Calculated properties

crystal; case; method; remark; energy change from the stoichiometric interface (relative to O2 and N2 at 0 K, uncorrected) [eV per O replaced]
a shorted capacitor of polar (Pca21) HfO2 (001) between Mo(110) electrodes; 8 cation planes thick, bcc Mo strained to fit the film, abrupt single-domain model, polarization counted from cubic fluorite, with 1/2 O removed and 1/2 N added for each outermost cation at its top interface, polarized toward the top interface; PBEsol on r2SCAN+rVV10 geometries; "not checked against measurements; includes any change in the interface's reconstruction"; 1.96